Simulation summary

compound & space group & method & result \\
\hline
Mn2ZrGa & Fm-3m & DFT-r2SCAN & density 7.06 g/cm³; energy above competing phases 177 meV/atom; cohesive energy 3.93 eV/atom; states at Fermi level 0.67 per eV per atom \\
Pd$_{2}$VSe$_{4}$ & Pbam, #55 & DFT-r2SCAN & density 6.73 g/cm³; energy above competing phases 89 meV/atom; cohesive energy 3.79 eV/atom; states at Fermi level 0.24 per eV per atom \\
WSb$_{2}$Se$_{5}$ & P6$_{3}$/mmc, #194 & r2SCAN+rVV10 & density 7.02 g/cm³; energy above competing phases 225 meV/atom; cohesive energy 3.62 eV/atom; states at Fermi level 0.11 per eV per atom \\
BaZrNbSe5 & P1 & DFT-r2SCAN & density 5.12 g/cm³; cohesive energy 4.90 eV/atom; states at Fermi level 0.093 per eV per atom \\
Sc$_{3}$AlCrN$_{5}$ & P2/c, #13 & DFT-r2SCAN & density 4.64 g/cm³; energy above competing phases 76 meV/atom; cohesive energy 6.05 eV/atom \\
Cu$_{2}$Be$_{2}$O$_{5}$ & C2, #5 & DFT-r2SCAN & density 4.48 g/cm³; energy above competing phases 64 meV/atom; cohesive energy 4.90 eV/atom; states at Fermi level 0.07 per eV per atom \\
Sr2FeAuS4 & Pm & DFT-r2SCAN & density 4.80 g/cm³; energy above competing phases 66 meV/atom; cohesive energy 4.31 eV/atom \\
Hf4VO8 & Pmmn & DFT-r2SCAN & density 9.33 g/cm³; energy above competing phases 160 meV/atom; cohesive energy 7.41 eV/atom; states at Fermi level 0.02 per eV per atom \\
VRuAs & Pnma, #62 & DFT-PBEsol & density 8.96 g/cm³; energy above competing phases 72 meV/atom; states at Fermi level 0.65 per eV per atom \\
Ca$_{3}$RuInP$_{4}$ & P4/nmm, #129 & DFT-r2SCAN & density 3.77 g/cm³; energy above competing phases 336 meV/atom; cohesive energy 3.91 eV/atom; states at Fermi level 0.57 per eV per atom \\
HfTiMnC & P4mm, #99 & DFT-r2SCAN & density 8.64 g/cm³; cohesive energy 6.04 eV/atom; states at Fermi level 0.566 per eV per atom \\
ScCo$_{2}$Pt & Pmmn, #59 & DFT-r2SCAN & density 10.06 g/cm³; energy above competing phases 232 meV/atom; cohesive energy 5.22 eV/atom; states at Fermi level 0.62 per eV per atom \\